Computed values

r2SCAN+rVV10 gives the LaCo2P2(100) surface (space group #129) (4.0 Å thick layer) (remark: doubtful) a magnetic moment of 0.14 μ_B/atom. HSE06 predicts that the ScPdIn2(001) surface (space group #63) (3.6 Å thick layer) has a work function of 3.74 eV. MACE-MPA-0 (machine-learned potential) predicts that the point defect Al_Sb^{0} in Ga3AlP3Sb (space group #25) (32 atoms per supercell, pure elements as reference) has an E_form of 0.73 eV. HSE06 predicts that the point defect Al_C in rhombohedral barium cyanamide (substitution level 1/12) has a ΔE_sub of 3.92 eV. r2SCAN+SOC predicts that V4Rh (space group #12) has a calculated bandgap of 0.00 eV. PBEsol predicts that Ti12Mo2FeNi (space group Cmmm) has a formation energy per atom of -0.11 eV/atom. r2SCAN predicts that the point defect Pb_Al in full-Heusler ScAu2Al (substitution level 1/8) has a density of states within about 0.4 eV of the Fermi energy of 0.367 states/eV per atom. PBEsol gives Na3Sr2CaSb2Bi (space group #38) a polycrystalline transverse sound velocity of 2.248 km s⁻¹ and an elastic Debye temperature θD of 236.8 K. r2SCAN gives the point defect P_Se (3-fold site) in Chevrel-phase SrMo6Se8 (substitution level 1/16) a density of states within about 0.4 eV of the Fermi energy of 0.393 states/eV per atom. MACE-MPA-0 (machine-learned potential) gives PtPdNi2Si2Ge2 (space group #6) a formation energy per atom of -0.46 eV/atom. PBEsol predicts that the point defect Cl_S in Nb5S4 (space group #87) (substitution level 1/12) has a ΔE_sub of 1.48 eV. r2SCAN gives IrCuO4 (space group #109) a lattice parameter a of 6.241 Å and a unit-cell edge length c of 6.244 Å. HSE06 gives the (101) surface of Fe5Co3Pt2 (space group P4/mmm) (10.8 Å film) a calculated bandgap of 0.00 eV. HISS gives the magnesium boron nitride(110) surface (space group #123) (10.9 Å thick layer) a calculated bandgap of 2.01 eV. rVV10 predicts that a sheet of hafnium triselenide (space group #11) (2-layer slab) has an EA of 5.26 eV. PBEsol gives Nb3SnS6 (space group P6322) a density of states within about 0.4 eV of the Fermi energy of 0.330 states/eV per atom.